First-principles data

## Sn3O4 (space group P21/c)
hybrid DFT (HSE06) results
total magnetic moment per atom: 0.0 μB per atom

## MnP-type PdSi (space group Pnma)
r²SCAN with the RPA's correction results
mean energy of a vacancy set including the random-phase approximation correction: 1.00 eV

## Sr2Bi2O5 (space group Pnma)
hybrid DFT (HSE06) results
calculated band gap: 3.2 eV

## NbTe3 (space group Cmcm)
DFT (r2SCAN) results
volume per atom: 28 Å^3/atom

## Pd9GaSn2 (space group I4mm)
DFT (r2SCAN) results
density: 11.24 g/cc
energy relative to competing phases: 25 meV atom⁻¹
cohesive energy (E_coh): 4.33 eV atom⁻¹
electronic density of states at the Fermi level N(E_F): 0.38 per eV per atom

## ordered Mg0.2Hg0.8Se (space group I-4m2), interstitial Cu
a hydrogen-like model (on r²SCAN+rVV10's band mass) results
remark: a hydrogen-like estimate
depth of the donor charge transition level from the CBM: 0.00 eV
depth of the deepest CTL from the closest band edge: 0.00 eV

## ordered In0.75Ga0.25N (space group P6_3mc)
the study of doping limits (r²SCAN, against HSE06's band edges) results
depth of the n-type pinning level below the bottom of the conduction band: -2.53 eV
VBM-referenced Fermi energy at the hole-doping limit: 0.23 eV
larger of the n-type and p-type doping limits: 0.23 eV

## AlOF (space group Pnma)
hybrid DFT (HSE06) results
volume per atom: 10 Å^3/atom

## Pt4Si (space group P4/nmm), (001)-oriented surface
RPA, on RPBE's structures results
CO adsorption energy (RPA): -1.30 eV

## Cu11Al9 (space group P2/m)
DFT (r2SCAN) results
density: 5.78 g/cc
energy relative to competing phases: 5 meV atom⁻¹
cohesive energy (E_coh): 3.99 eV atom⁻¹
electronic density of states at the Fermi level N(E_F): 0.21 per eV per atom

## ordered Mg0.2Hg0.8Te (space group I-4)
r²SCAN+rVV10 results
volume per atom: 34 Å^3/atom

## defect chalcopyrite HgGa2Se4, (100)-oriented surface
band alignment (HSE06, as a correction to r²SCAN+rVV10) results
remark: about 0.3 eV more on a face of like energy
HSE06 limiting barrier height for carriers from GaAs: -1.11 eV
electron injection barrier from GaAs at the most stable face (HSE06): -1.11 eV

## HoZrAl4 (space group F-43m)
DFT (r2SCAN) results
remark: 4f moments left out
total magnetic moment per atom: 0.0 μB per atom

## Tl2CdSnTe4 (space group I-42m)
the study of doping limits (r²SCAN+rVV10, against HSE06's band edges) results
depth of the n-type pinning level below the bottom of the conduction band: 0.047 eV

## BiGa2S4 (space group P4/nnc)
r²SCANh results
formation energy from the elements: -0.7 eV atom⁻¹

## ScInTe3 (space group Cmc2_1)
hybrid DFT (HSE06) results
calculated minimum direct band gap: 1.27 eV
calculated electronic band gap E_g with SOC included: 0.87 eV

## Sb5Se8 (space group F-43m), (100)-oriented surface
r²SCAN+rVV10 results
surface energy γ: 0.2 J/m^2

## Na3SbSe3 (space group P2_13), (100)-oriented surface
HSE06, as a correction to r²SCAN+rVV10 results
remark: about 0.6 eV more on a face of like energy
ionization potential from the HSE06 hybrid functional: 5.17 eV
HSE06 electron affinity: 2.46 eV

## CdGaBO4 (space group Pnma), (121)-oriented surface
DFT (r2SCAN) results
surface energy γ: 1.1 J/m^2

## LaGaSn (space group Cmcm)
a learned potential, on slabs that it relaxed and DFT didn't results
weighted surface energy ⟨γ⟩ from the Wulff construction (slabs optimised with an ML potential, not with DFT): 0.71 J/m^2
area fraction of the dominant facet family in the Wulff shape (MLIP-relaxed slabs, no DFT relaxation): 22 %
equilibrium crystal shape (ECS) flatness (slabs relaxed by ML potential, not DFT): 1.076
Wulff shape elongation (MLIP-relaxed slabs, no DFT relaxation): 1.03
equilibrium morphology sphericity (slabs optimised by ML potential, not by DFT): 0.97

## Fe2VSe3 (space group P2_1/m)
r²SCAN+rVV10 results
volume per atom: 20 Å^3/atom

## Mn2NbS6 (space group C2/m)
r²SCAN+rVV10 results
sliding barrier ΔE_slide: 2.38 meV/Å²

## hexagonal CrSi2, (11-21)-oriented surface, no spin
DFT (LDA) results
surface energy γ: 2.4 J/m^2

## MnFeSi2 (space group P2_1), (010)-oriented surface
RPBE results
RPBE-calculated nitrogen adsorption energy ΔE_N*: 0.03 eV

## CoNiSi4 (space group R-3m), isolated Sb solute atom
DFT (r2SCAN) results
solution energy of Sb: 1.64 eV
solution energy of Sb at the solubility limit: 1.64 eV
V(cell with one Sb solute) − V(pristine cell): 10.8 Å3
solution enthalpy difference (at saturation minus from the element): 0.00 eV

## Sc5As4Te (space group Immm), interstitial F
DFT (r2SCAN) results
binding energy of a single interstitial F atom: 2.40 eV
effective volume of one added fluorine atom: 11.9 Å3
M_tot(host cell + one F atom) − M_tot(host cell): 0.00 Bohr magnetons

## perovskite LaTmO3
the study of doping limits (r²SCAN, against HSE06's band edges) results
depth of the n-type pinning level below the bottom of the conduction band: 1.03 eV
VBM-referenced Fermi energy at the hole-doping limit: 0.80 eV

## Y15WPt16P16 (space group Fmm2)
DFT (r2SCAN) results
total magnetic moment per atom: 0.1 μB per atom

## La3FeBr3 (space group P2_1/m)
r²SCAN+rVV10 results
total magnetic moment per atom: 0.0 μB per atom

## La3Mn2Sb3O14 (space group R-3m), (10-11) surface
r²SCAN+U results
remark: may be polar
surface energy γ: 1.1 J/m^2

## Mn16GeSi15O48 (space group P1)
PBE0 results
remark: the magnetic order is undecided
maximum on-site magnetic moment: 4.25 Bohr magnetons
magnetisation μ_0M: 0.00 T
energy by which FM order is favored over the best competing order: -23 meV per magnetic atom

## NaH2As3O9 (space group P-1)
DFT (r2SCAN) results
high-frequency dielectric constant ε_∞ (r2SCAN): 2.90